We ran r²SCAN on PmYbS3 (Cmcm, #63) and found that its magnitude of the Yb spin magnetic moment with spin-orbit coupling, excluding Pm 4f moments is 0.63 μB.